Q: What does r²SCAN give for BaSrTh2N4 (space group P-6m2)?
A: The high-frequency dielectric constant is 7.41.

Task: estimate the r²SCAN+rVV10 result for KSeO2F (space group P21/m, no. 11).
Answer: ρ_calc 3.19 g/cc, formation energy with respect to competing phases -22 meV atom⁻¹ and cohesive energy E_c 3.73 eV/atom

Task: estimate the PBEsol result for Na7Cd (space group Fm-3m, no. 225).
Answer: ω_log 5.5 meV, clean-limit London penetration depth 47 nm, intrinsic coherence length ξ_0 3010 nm and product λ⟨ω²⟩ of EPC constant and mean square phonon frequency 34 meV²

Task: estimate the HSE06 result for KLiZnSe2 (space group I-4m2, no. 119).
Answer: computed band gap 2.87 eV